Compound & Symmetry & Case & Theory & Remark & Result \\
\hline
CaHfPb$_2$O$_6$ & F-43m & - & DFT-HSE06 & - & calculated E$_{gap}$ 4.26 eV \\
CuGa4AlTe8 & P-42m & - & WC & doubtful: the gap is so narrow that the bands may be inverted & electron band mass 0.08 m₀ \\
C24H22N2O4 & P-1 & - & DFT (LDA) & - & electron band mass 2.42 m₀ \\
Ta4Rh5P5 & I-4 & at 4 GPa & DFT-PBEsol & - & electron band mass 0.51 m₀ \\
PdAuIn & I4mm & - & DFT-PBEsol & - & ΔH$_f$ -0.33 eV per atom \\
Li4SiGeS6 & Cm & +1.5% biaxial strain in the (001) plane & DFT-HSE06 & - & unit-cell parameter a 6.835 Å; length of lattice vector b 11.62 Å; c-axis length 6.694 Å; ρ 2.214 g/cm^3; mean nearest-neighbour distance 2.221 Å; shortest S–X distance (X in the first shell) 2.073 Å \\
Cd2Pt6Si & C2/m & - & PET-OMat-S (machine-learned potential) & without LO-TO splitting & highest-frequency Γ mode without LO–TO splitting 451 1/cm \\
MgZr4N5 & Immm & +1.5% biaxial strain in the (001) plane & PET-OMAD-S (machine-learned potential) & - & V/N 11.8 Å³/atom \\